Simulation summary

HfTi3Si8 (C222) was studied in PBEsol, where its density of states within about 0.4 eV of the Fermi level equals 0.335 states/eV per atom.
Fe2PtPdNi4 (Amm2) ([001] axis strained uniaxially by -1.5%) was studied in EAM (force field), where its volume equals 11.9 Å³/atom.